- BaPd₂Sb₂ (space group P4/nmm, #129), (001) face, terminated by Pd over 2 Sb: DFT (r2SCAN) work function Φ 4.54 eV
- Sr₄Pd₅P₅ (space group Cmcm, #63), (001) face, terminated by Sr (out of Sr₄Pd) over Pd₄P₅, Sr₄Pd and Pd₄P₅: DFT (r2SCAN) work function Φ 2.89 eV